Computed values

crystal & case & theory & remark & isotropic ⁶⁷Zn hyperfine coupling [MHz] & principal ⁶⁷Zn hyperfine value (smallest in size) [MHz] & principal ⁶⁷Zn hyperfine value (middle in size) [MHz] & principal ⁶⁷Zn hyperfine value (largest in size) [MHz] \\
\hline
amorphous Ga-Zn mixed oxide with a molar Ga-to-Zn ratio of 1:5 & Zn atom (neighbours O at 1.82, 1.87 and 2.02 Å; nearest metal Ga at 2.86 Å; 2.08 Å from the defect) at an O vacancy holding one H (charge 0; as H on metal; the missing O was bonded to 1 Ga and 3 Zn; nearest metals Ga at 1.7 Å, Zn at 2.1 Å, Zn at 2.1 Å, Zn at 2.5 Å and Ga at 3.2 Å) & LAK on r²SCAN geometries & not checked against measurements; a learned potential made the glass; the isotropic part lacks core polarization; this form is never the stable one in HSE06 & -16.4 & -10.1 & -17.4 & -21.7 \\
amorphous Ga-Zn mixed oxide with a molar Ga-to-Zn ratio of 5:1 & Zn atom (neighbours O at 1.94, 1.98, 2.10, 2.10 and 2.36 Å; nearest metal Ga at 2.81 Å; 7.09 Å from the defect) at an O vacancy holding one H (charge 0; as H on metal; the missing O was bonded to 3 Ga; nearest metals Ga at 1.7 Å, Ga at 1.8 Å, Ga at 2.4 Å, Ga at 3.4 Å and Ga at 3.7 Å) & HSE06 on r²SCAN geometries & not checked against measurements; a learned potential made the glass; the isotropic part lacks core polarization; this form is never the stable one in HSE06 & 6.6 & 5.7 & 5.9 & 8.0 \\
non-crystalline InGaZnO$_4$ formed by cooling at 270 kelvin per picosecond & Zn atom (neighbours O at 1.82, 1.90 and 2.18 Å; nearest metal Ga at 2.75 Å; 1.68 Å from the defect) at an O vacancy (charge +1; the missing O was bonded to 1 In, 1 Ga and 1 Zn; nearest metals Zn at 1.7 Å, Ga at 2.1 Å, In at 2.5 Å, Ga at 3.2 Å and Ga at 3.5 Å) & HSE06 on r²SCAN geometries & not checked against measurements; a learned potential made the glass; the isotropic part lacks core polarization; this form is never the stable one in HSE06 & 118 & 106 & 112 & 137 \\
amorphous In-Ga-Zn oxide (In:Ga:Zn = 1:3:6) & Zn atom (neighbours O at 1.90, 1.92 and 2.01 Å; nearest metal Ga at 2.83 Å; 2.14 Å from the defect) at an O vacancy (charge +1; the missing O was bonded to 1 Ga and 3 Zn; nearest metals Ga at 1.8 Å, Zn at 1.9 Å, Zn at 2.1 Å, Zn at 2.6 Å and Zn at 3.3 Å) & r2SCAN & not checked against measurements; a learned potential made the glass; the isotropic part lacks core polarization; this form is never the stable one in HSE06 & 26.9 & 20.1 & 23.8 & 36.8 \\
amorphous oxide with a metal composition of In:Ga:Zn = 2:1:1 & Zn atom (neighbours O at 1.87, 1.95, 1.97 and 2.12 Å; nearest metal Zn at 2.87 Å; 4.55 Å from the defect) at interstitial H (charge 0; as H on metal; nearest metals In at 1.9 Å, Ga at 2.5 Å, In at 3.0 Å, Zn at 3.2 Å and In at 3.3 Å) & HSE06 on r²SCAN geometries & a learned potential made the glass; the structure isn't a minimum in HSE06; the isotropic part lacks core polarization; this form is never the stable one in HSE06 & -5.5 & -3.7 & -6.1 & -6.7 \\
amorphous In-Zn mixed oxide with a molar In-to-Zn ratio of 1:5 & Zn atom (neighbours O at 1.96, 2.02, 2.07 and 2.29 Å; H at 1.72 Å; nearest metal Zn at 2.75 Å; 1.72 Å from the defect) at an O vacancy holding two H (charge +1; as two H on metals; the missing O was bonded to 4 Zn; nearest metals Zn at 1.8 Å, Zn at 1.9 Å, Zn at 2.3 Å, Zn at 2.4 Å and Zn at 3.1 Å) & r2SCAN & a learned potential made the glass; the structure isn't a minimum in HSE06; the isotropic part lacks core polarization; this form is never the stable one in HSE06 & -37.8 & -26.7 & -33.4 & -53.3 \\
amorphous Ga-Zn mixed oxide with a molar Ga-to-Zn ratio of 1:2 & Zn atom (neighbours O at 1.98, 1.98, 2.02 and 2.36 Å; nearest metal Zn at 2.81 Å; 1.38 Å from the defect) at an O vacancy (charge +1; the missing O was bonded to 1 Ga and 2 Zn; nearest metals Zn at 1.4 Å, Ga at 1.8 Å, Zn at 3.0 Å, Zn at 3.3 Å and Ga at 3.4 Å) & r2SCAN & not checked against measurements; a learned potential made the glass; the isotropic part lacks core polarization; this form is never the stable one in HSE06 & 62.2 & 53.4 & 61.2 & 72.0 \\
amorphous In-Zn mixed oxide with a molar In-to-Zn ratio of 1:2 & Zn atom (neighbours O at 1.97, 1.97, 1.99 and 2.01 Å; nearest metal Zn at 2.75 Å; 2.27 Å from the defect) at interstitial H (charge 0; as H on metal; nearest metals Zn at 1.7 Å, In at 2.0 Å, Zn at 2.3 Å, In at 2.8 Å and In at 2.9 Å) & HSE06 on r²SCAN geometries & a learned potential made the glass; the structure isn't a minimum in HSE06; the isotropic part lacks core polarization; this form is never the stable one in HSE06 & -12.2 & -11.0 & -12.1 & -13.5 \\